Calculated properties

Calculations on an O atom (bonded to 3 In and 1 Zn; 3.33 Å from the defect) at an O vacancy (charge 0; the missing O was bonded to 2 In and 1 Ga; nearest metals In at 2.4 Å, In at 2.5 Å, Ga at 3.1 Å, Ga at 3.4 Å and In at 3.5 Å) in amorphous InGaZnO$_4$ with a low mass density of 5.24 g cm⁻³ with DFT-r2SCAN (remark: such values missed their lab check; a learned potential made the glass) yield a ¹⁷O C_Q of 2.90 MHz and a quadrupolar asymmetry parameter η$_Q$ of 0.83.